First-principles data

Calculations on Mg1 Sc1 Ta1 [No. 42] with GGA-PBEsol yield a mean atomic volume of 20.3 Å³/atom. Calculations on Cs2GeBr5I [I4mm] with r²SCAN yield a mean atomic volume of 37.0 Å³/atom. With HSE, we obtain for As1 Cs3 [No. 185] a calculated largest eigenvalue gap in the neighborhood of the Fermi level of 0.509 eV and a calculated occupied-unoccupied gap of 0.509 eV. With HSE, we obtain for the (100) surface of BaAg2SiSe2Te2 [C2] (14.7 Å film) (remark: doubtful: the cells may differ in a second way, such as a distortion that only some of them made, so their differences needn't come from the stated change) an electron affinity χ of 3.63 eV.